rhombohedral Au₁₇Sr₂ in R3̄m, #166; r²SCAN; mean Bader charge on strontium atoms: 1.52 e; mean Bader charge on gold atoms: -0.18 e